DFT results

ZnCoTiSb2 (space group Pm)
functional: r2SCAN+rVV10
density: 6.89 g/cm³
energy above competing phases: 53 meV/atom
cohesive energy: 3.81 eV/atom
states at Fermi level: 0.09 per eV per atom

Ti4Zn3CuN8 (space group P1)
functional: DFT-r2SCAN
density: 4.93 g/cm³
energy above competing phases: 111 meV/atom
cohesive energy: 5.02 eV/atom

MnCo4Se8 (space group F-43m)
functional: DFT-r2SCAN
density: 6.08 g/cm³
energy above competing phases: 44 meV/atom
cohesive energy: 3.64 eV/atom
states at Fermi level: 0.17 per eV per atom

IrAlO3 (space group R3c)
functional: DFT-r2SCAN
density: 9.08 g/cm³
energy above competing phases: 209 meV/atom
cohesive energy: 5.72 eV/atom